First-principles data

Compound	Symmetry	Case	Theory	Theoretical E_g [eV]
Sc3GeTe2	P-3m1, trigonal	in the unit cell of Y3GeTe2	HISS+SOC	0.00
PbZn4Se5	Imm2	-	r²SCAN	1.48